DFT results

Within MACE-MPA-0 (machine-learned potential), Ag2BeGeO4 (space group I-4, no. 82) (remark: without LO-TO splitting) is found to have a top optical phonon of 741 cm-1.

Within r2SCAN, GaIn2Y6P3 (space group C2/m, no. 12) (-0.5% biaxial strain in the (010) plane) (remark: without LO-TO splitting) is found to have a top optical phonon of 314 cm-1.

dhcp Pd (space group P63/mmc, no. 194) was studied in r2SCAN (remark: without LO-TO splitting), where its top optical phonon equals 220 cm-1.

KAsF4 (space group C2, no. 5) (+1.5% biaxial strain in the (001) plane) was studied in r2SCAN+D3(BJ)-ATM (remark: without LO-TO splitting), where its top optical phonon equals 618 cm-1.